Simulation summary

Formula & Case & Functional & Remark & Result \\
\hline
decomposition of adsorbed RuO(CH2CHCHCH2) to adsorbed RuO and adsorbed CH2CHCHCH2 on the Ru(10-15) surface & - & harmonic transition-state theory on optB88-vdW//rev-vdW-DF2 & the same calculation in rev-vdW-DF2 missed its lab check on barriers & log10 kb (s⁻¹ per site, unit coverages) at 300 °C 5.9 \\
the reaction HCHO* → CH2* + O* on Ir(111) precovered with 1.9 (EtCp) per nm² & 1.61 nm² cell & harmonic transition-state theory on rev-vdW-DF2 & this method missed its lab check on clean surfaces' barriers; an adsorbed state may be short-lived & log10 kb (s⁻¹ per site, unit coverages) at 300 °C 3.0 \\
surface reaction MoF6(ads) + Si(CH3)3(ads) → MoF5(ads) + SiF(CH3)3(ads) on Mo(110) & - & harmonic transition-state theory on RPBE//rev-vdW-DF2 & only an estimate, as no saddle converged; further bonds break past the saddle & log10 kb (s⁻¹ per site, unit coverages) at 300 °C -4.3 \\
reaction N2O* → N2* + O* on Rh(111) precovered with 1.3 hfac per nm² & 1.57 nm² cell, hfac: hexafluoroacetylacetonate & harmonic transition-state theory on RPBE//rev-vdW-DF2 & - & log10 kb (s⁻¹ per site, unit coverages) at 300 °C -11.2; log10 of the reactive uptake coefficient at 300 °C, excluding site blocking by the layer -8.0 \\
CH3CHCHNCH3* → CH3CCHNCH3* + H*, Al/Cu-terminated θ-CuAl2(101) & - & harmonic transition-state theory on optB88-vdW//rev-vdW-DF2 & the same calculation in rev-vdW-DF2 missed its lab check on barriers; the surface itself rearranges & log10 kb (s⁻¹ per site, unit coverages) at 300 °C 6.0 \\